Computed values

Task: estimate the r2SCAN+rVV10//rev-vdW-DF2 result for the decomposition of adsorbed Al(N(CH3)2)(acac) to adsorbed Al(acac) and N(CH3)2 fragments on RhAl(110) with Al/Rh termination (acac: acetylacetonate) (remark: this method puts whole depositions too far uphill).
Answer: reaction energy E_rxn, non-interacting separate adsorbates 0.49 eV

Q: What does r2SCAN+rVV10 give for the reaction GeH3* + H* → GeH2* + H2(g) (elimination from an adsorbed fragment; the group's H leaves with the other site's H) at two neighbouring atoms of a step's edge (Si-GeH3 and Si-H) on otherwise H-passivated Si(001)-2×1 surface with non-rebonded SB steps (slab model with a 4.73 nm² lateral cell) (remark: not checked against measurements; other bonds change too; the path's product lies well above the lowest)?
A: The ΔE to the non-interacting products (reaction energy) is 2.19 eV, the surface reaction energy excluding product desorption is 2.15 eV and the desorption energy of the volatile product is 0.04 eV.

Task: estimate the rev-vdW-DF2//r2SCAN+rVV10 result for the reaction N-H* + MoO2Cl2 → N-MoO2Cl* + HCl at a full inhibitor layer of 1,2,4-triazole (bound by triazole + NH2* → C2H2N3* + NH3; 3.4 per nm²) on amorphous Si3N4 film surface with NH2 and NH site densities of 4.3 and 4.3 nm⁻², respectively (1.16 nm² of surface per supercell) (remark: not checked against measurements; its edge-sharing tetrahedra may be unusually reactive; one patch of a glass that a learned potential made; other bonds change too; the slab has a lower form).
Answer: reaction energy before product desorption, relative to the separated reactants -0.02 eV and reaction energy from the separated reactants to the separated products 0.75 eV

Task: estimate the RPBE//r2SCAN+rVV10 result for the reaction O-H* + O-HfCl3* → (O)2HfCl2* + HCl (later ligand exchange; following O-H* + HfCl4 → O-HfCl3* + HCl; the grafted Hf is bonded to two O and one OH of the surface) on hydroxylated monoclinic ZrO2(001), with 7.5 bridging OH per nm² (1.07 nm² cell) (remark: not checked against measurements).
Answer: ΔE to the non-interacting products (reaction energy) 1.58 eV, ΔEr at the best site identified, products at infinite separation 0.93 eV, surface reaction energy excluding product desorption 1.51 eV and desorption energy of the volatile product 0.07 eV

Task: estimate the RPBE//rev-vdW-DF2 result for the surface reaction MoCl5(ads) + SiH3(ads) → MoCl4(ads) + SiH3Cl(ads) on Mo(111) (remark: this method puts whole depositions too far uphill).
Answer: reaction energy E_rxn, non-interacting separate adsorbates 1.20 eV

Q: What does optB88-vdW//rev-vdW-DF2 give for the reaction AlH* → Al* + H* on Al-terminated γ-TiAl(110) (remark: this method puts whole depositions too far uphill)?
A: The reaction energy E_rxn, non-interacting separate adsorbates is 0.19 eV.

Q: What does r2SCAN+rVV10//rev-vdW-DF2 give for the reaction AlH(CH3)F* → Al(CH3)F* + H* on Al/Ir-terminated IrAl(110) (remark: this method puts whole depositions too far uphill; a bond is so stretched that an adsorbate may be little more than its pieces)?
A: The reaction energy E_rxn, non-interacting separate adsorbates is 0.11 eV.

Q: What does rev-vdW-DF2//r2SCAN+rVV10 give for the reaction Ru(EtCp)2 → Ru(EtCp)* + EtCp* (Ru(EtCp)2 = bis(ethylcyclopentadienyl)ruthenium) on clean amorphous Al2O3 (1.11 nm² of surface per supercell) (remark: not checked against measurements; one patch of a glass that a learned potential made)?
A: The reaction energy before product desorption, relative to the separated reactants is 0.28 eV.

Task: estimate the optB88-vdW//rev-vdW-DF2 result for SiCl2* dissociation to SiCl* + Cl* at the (110) surface of tungsten (remark: not checked against measurements).
Answer: reaction energy E_rxn, non-interacting separate adsorbates -1.26 eV

Q: What does RPBE//r2SCAN+rVV10 give for the reaction Si (second layer) + Ge (top layer) → Si (top layer) + Ge (second layer) (direct exchange between the top two layers; the two bonded atoms swap places directly, with no adatom or vacancy to help) on clean Ge(001)-(2×1) (slab model with a 2.56 nm² lateral cell) (remark: not checked against measurements)?
A: The net energy change on reaction, ΔE is 0.35 eV and the best-site reaction energy to the product, among the sites sampled is 0.21 eV.

Q: What does r2SCAN+rVV10//rev-vdW-DF2 give for CCHCHCHCHC* → CCHCHCCHC* + H* on the Si-terminated C54-TiSi2(111) surface (remark: not checked against measurements; the surface itself rearranges)?
A: The reaction energy E_rxn, non-interacting separate adsorbates is -0.15 eV.

Task: estimate the RPBE//rev-vdW-DF2 result for the reaction Mo(HN(CH3)2)(N(CH3)2)(NH)* → Mo(N(CH3)2)(NH)* + HN(CH3)2* on Mo/N-terminated β-Mo2N(001) (remark: this method puts whole depositions too far uphill).
Answer: reaction energy E_rxn, non-interacting separate adsorbates -0.13 eV

Task: estimate the rev-vdW-DF2 result for the dissociation of adsorbed SiFN(CH3)2 into adsorbed SiN(CH3)2 and F on the Co/Si-terminated CoSi(100) surface (remark: not checked against measurements).
Answer: reaction energy E_rxn, non-interacting separate adsorbates 0.64 eV

Q: What does rev-vdW-DF2//r2SCAN+rVV10 give for the reaction O-H* + Ru(tmm)(CO)3 → O-Ru(CO)3(tmm·H)* (Ru(tmm)(CO)3 = tricarbonyl(trimethylenemethane)ruthenium) at a full inhibitor layer of 1,3-dimethylimidazol-2-ylidene (bound by IMe + H* → C5H9N2*; 0.7 per nm²) on methylated amorphous SiO2 (a model of SiOCH), with 2.8 Si-CH3 and 1.4 OH per nm² (1.45 nm² cell) (remark: not checked against measurements; one patch of a glass that a learned potential made; the slab may have a lower form)?
A: The reaction energy before product desorption, relative to the separated reactants is -0.30 eV.

Q: What does RPBE//rev-vdW-DF2 give for the reaction CF3C(O)2CHC(CF3)O* → hfac* + O* on Rh(211) (hfac: hexafluoroacetylacetonate) (remark: not checked against measurements)?
A: The reaction energy E_rxn, non-interacting separate adsorbates is -1.10 eV.

Q: What does rev-vdW-DF2 give for the reaction Ir(CH2CHCCH2)* → Ir* + CH2CHCCH2* on Ir(211) (remark: this method puts whole depositions too far uphill)?
A: The reaction energy E_rxn, non-interacting separate adsorbates is 0.05 eV.